First-principles data

formula, system, theory, remark, result
α-cristobalite SiO2(101) with 4.9 single silanols per nm², "band of the Si-O stretch of OH bonded to Si (one mode per cell) at the reacting site after the step O-SiMe3* + GaMe3 → O-GaMe2* + SiMe4 (earlier: SiMe3(NMe2) binds at O-H and loses NMe2 as HNMe2), 1.6 nm² cell", r2SCAN+rVV10, not checked against measurements; the product may have lower forms, "integrated IR absorption intensity per cell, polarised along the surface normal 76 km/mol"
amorphous In-Ga-Zn oxide (In:Ga:Zn = 2:1:3), "O atom (bonded to 1 In and 2 Zn; to 1 In and 3 Zn without the defect; 3.09 Å from the defect) at an O vacancy holding two H (charge 0; as two H on metals; the missing O was bonded to 2 In and 2 Zn; nearest metals In at 2.2 Å, In at 2.2 Å, Zn at 2.4 Å, Zn at 3.1 Å and Zn at 3.1 Å)", HSE06 on r2SCAN geometries, such values missed their lab check; a learned potential made the glass, ¹⁷O quadrupolar coupling constant C_Q 5.27 MHz
the reaction CH3CH2CH* → CH3CH2C* + H* on Rh(100), -, r2SCAN+rVV10//rev-vdW-DF2, not checked against measurements, ΔE_rxn (species adsorbed separately) -0.84 eV
4H-SiC, "(F_C + V_C) complex, C h site and C k site, spin polarization 1 μB at q=+2, 0 μB at q=+1, metastable atomic arrangement at q=+2", r2SCAN, it has rearranged away from the named sites; this method missed its lab check, (2+/+) thermodynamic transition level above the valence band edge 0.40 eV; (2+/+) thermodynamic transition level below the conduction band edge 2.20 eV